Simulation summary

Compound  System  Functional  Remark  Result
an adlayer of atomic Co on Co/Si-terminated CoSi2(110)  1.21 nm² cell  RPBE//rev-vdW-DF2  not checked against measurements; the surface itself rearranges; lies above a mixture of thinner and denser layers in rev-vdW-DF2; may be far too high, as forms that rebuild the surface were set aside  E_f per adsorbate at 19.8 nm⁻² (average, referenced to bulk Co) 0.16 eV
H/Mo3Si(110) adlayer system with atomic H on the Si termination  surface cell area 1.35 nm²  RPBE//rev-vdW-DF2  not checked against measurements; the surface itself rearranges; at best metastable in rev-vdW-DF2  adlayer formation energy per adsorbate at 23.6/nm², with gas-phase H2 as the reference state 0.07 eV
(112) facet of tetragonal WSi2, Si-terminated, with adsorbed (CH3)3CN  surface cell area 1.24 nm²  RPBE//rev-vdW-DF2  not checked against measurements; the surface itself rearranges; may be far too high, as forms that rebuild the surface were set aside  coverage-dependent average formation energy per adsorbate, θ = 4.8 nm⁻², relative to CH4, NH3 and H2 in the gas phase 5.22 eV
N(CH3)2-covered Si-terminated Mo5Si3(110)  surface cell area 1.01 nm²  optB88-vdW//rev-vdW-DF2  not checked against measurements  coverage-dependent average formation energy per adsorbate, θ = 1.0 nm⁻², relative to CH4, NH3 and H2 in the gas phase 0.48 eV; coverage-dependent average formation energy per adsorbate, θ = 2.0 nm⁻², relative to CH4, NH3 and H2 in the gas phase 0.69 eV; coverage-dependent average formation energy per adsorbate, θ = 3.0 nm⁻², relative to CH4, NH3 and H2 in the gas phase 0.83 eV; coverage-dependent average formation energy per adsorbate, θ = 4.0 nm⁻², relative to CH4, NH3 and H2 in the gas phase 0.91 eV; coverage-dependent average formation energy per adsorbate, θ = 5.0 nm⁻², relative to CH4, NH3 and H2 in the gas phase 1.05 eV; coverage-dependent average formation energy per adsorbate, θ = 6.0 nm⁻², relative to CH4, NH3 and H2 in the gas phase 1.44 eV
CH3O adsorbed on Al/Rh-terminated RhAl(110)  surface cell area 1.01 nm²  optB88-vdW//rev-vdW-DF2  not checked against measurements; the surface itself rearranges; at best metastable in rev-vdW-DF2; may be far too high, as forms that rebuild the surface were set aside  coverage-dependent average formation energy per adsorbate, θ = 12.9 nm⁻², relative to CH4, H2O and H2 in the gas phase 0.81 eV
adlayer of RuCp on Ru/Si-terminated CsCl-type RuSi(110)  surface cell area 0.97 nm²  RPBE//rev-vdW-DF2  not checked against measurements; lies above a mixture of thinner and denser layers in rev-vdW-DF2  average formation energy per adsorbate with respect to solid Ru, CH4 gas and H2 gas, 2.1 adsorbates/nm² 6.68 eV
overlayer of SiF on the TiSi2(131) slab terminated by both Si and Ti atoms (Strukturbericht C54, bulk axes a < b < c)  surface cell area 1.11 nm²  optB88-vdW//rev-vdW-DF2  not checked against measurements  coverage-dependent average formation energy per adsorbate, θ = 3.6 nm⁻², relative to HF, SiH4 and H2 in the gas phase -1.75 eV; coverage-dependent average formation energy per adsorbate, θ = 5.4 nm⁻², relative to HF, SiH4 and H2 in the gas phase -1.70 eV; coverage-dependent average formation energy per adsorbate, θ = 7.2 nm⁻², relative to HF, SiH4 and H2 in the gas phase -1.60 eV; coverage-dependent average formation energy per adsorbate, θ = 9.0 nm⁻², relative to HF, SiH4 and H2 in the gas phase -1.53 eV; coverage-dependent average formation energy per adsorbate, θ = 10.9 nm⁻², relative to HF, SiH4 and H2 in the gas phase -1.42 eV; coverage-dependent average formation energy per adsorbate, θ = 12.7 nm⁻², relative to HF, SiH4 and H2 in the gas phase -1.28 eV
BH adlayer on the Ru(10-15) surface  surface cell area 1.35 nm²  rev-vdW-DF2  -  average formation energy per adsorbate at a coverage of 0.7 nm⁻², relative to gas-phase BH3 and H2 -2.27 eV; average formation energy per adsorbate at a coverage of 3.0 nm⁻², relative to gas-phase BH3 and H2 -2.21 eV; average formation energy per adsorbate at a coverage of 5.9 nm⁻², relative to gas-phase BH3 and H2 -2.14 eV; average formation energy per adsorbate at a coverage of 11.8 nm⁻², relative to gas-phase BH3 and H2 -1.98 eV; average formation energy per adsorbate at a coverage of 14.8 nm⁻², relative to gas-phase BH3 and H2 -1.93 eV; average formation energy per adsorbate at a coverage of 17.7 nm⁻², relative to gas-phase BH3 and H2 -1.86 eV
atomic O adlayer on Rh(111)  surface cell area 1.01 nm²  RPBE//rev-vdW-DF2  -  adlayer formation energy per adsorbate at 1.0/nm², with gas-phase O2 as the reference state -1.75 eV; adlayer formation energy per adsorbate at 4.0/nm², with gas-phase O2 as the reference state -1.68 eV; adlayer formation energy per adsorbate at 6.0/nm², with gas-phase O2 as the reference state -1.56 eV; adlayer formation energy per adsorbate at 7.9/nm², with gas-phase O2 as the reference state -1.47 eV; adlayer formation energy per adsorbate at 9.9/nm², with gas-phase O2 as the reference state -1.30 eV; adlayer formation energy per adsorbate at 11.9/nm², with gas-phase O2 as the reference state -1.12 eV
CHC-covered Si-terminated NbSi2(10-12)  surface cell area 1.53 nm²  optB88-vdW//rev-vdW-DF2  not checked against measurements; the surface itself rearranges; at best metastable in rev-vdW-DF2; lies above a mixture of thinner and denser layers in rev-vdW-DF2  average formation energy per adsorbate at a coverage of 11.7 nm⁻², relative to gas-phase CH4 and H2 3.33 eV
overlayer of F atoms on hexagonal MoSi2(10-11) (Si termination)  surface cell area 1.07 nm²  r²SCAN+rVV10//rev-vdW-DF2  not checked against measurements  adlayer formation energy per adsorbate at 0.9/nm², with gas-phase F2 as the reference state -4.16 eV
atomic B adlayer on Ni(111)  surface cell area 0.85 nm²  optB88-vdW//rev-vdW-DF2  not checked against measurements; the surface itself rearranges; lies above a mixture of thinner and denser layers in rev-vdW-DF2; may be far too high, as forms that rebuild the surface were set aside  average formation energy per adsorbate at a coverage of 9.4 nm⁻², relative to gas-phase BH3 and H2 -1.15 eV
adsorbed NH2 on the Ni-terminated (100) surface of δ-Ni2Si (axis setting b < a < c)  surface cell area 1.05 nm²  rev-vdW-DF2  not checked against measurements; the surface itself rearranges; at best metastable in rev-vdW-DF2; a forced packing, past saturation  average formation energy per adsorbate at a coverage of 15.3 nm⁻², relative to gas-phase NH3 and H2 0.39 eV
adlayer of TaCp on Al-terminated Al3Ta(110)  surface cell area 1.4 nm²  optB88-vdW//rev-vdW-DF2  not checked against measurements  average formation energy per adsorbate with respect to solid Ta, CH4 gas and H2 gas, 0.7 adsorbates/nm² 4.97 eV; average formation energy per adsorbate with respect to solid Ta, CH4 gas and H2 gas, 1.4 adsorbates/nm² 4.56 eV; average formation energy per adsorbate with respect to solid Ta, CH4 gas and H2 gas, 2.9 adsorbates/nm² 4.60 eV; average formation energy per adsorbate with respect to solid Ta, CH4 gas and H2 gas, 4.3 adsorbates/nm² 5.04 eV
atomic F adsorbed on Al-terminated γ-TiAl(110)  surface cell area 1.37 nm²  optB88-vdW//rev-vdW-DF2  not checked against measurements; the surface itself rearranges; may be far too high, as forms that rebuild the surface were set aside  adlayer formation energy per adsorbate at 23.4/nm², with gas-phase F2 as the reference state -4.56 eV
SiCl/IrSi(011), Si-terminated (axes b < a < c)  surface cell area 1.57 nm²  RPBE//rev-vdW-DF2  not checked against measurements  coverage-dependent average formation energy per adsorbate, θ = 0.6 nm⁻², relative to SiH4, HCl and H2 in the gas phase -1.48 eV; coverage-dependent average formation energy per adsorbate, θ = 2.5 nm⁻², relative to SiH4, HCl and H2 in the gas phase -1.64 eV; coverage-dependent average formation energy per adsorbate, θ = 3.8 nm⁻², relative to SiH4, HCl and H2 in the gas phase -1.59 eV; coverage-dependent average formation energy per adsorbate, θ = 5.1 nm⁻², relative to SiH4, HCl and H2 in the gas phase -1.53 eV; coverage-dependent average formation energy per adsorbate, θ = 5.7 nm⁻², relative to SiH4, HCl and H2 in the gas phase -1.39 eV; coverage-dependent average formation energy per adsorbate, θ = 6.4 nm⁻², relative to SiH4, HCl and H2 in the gas phase -1.27 eV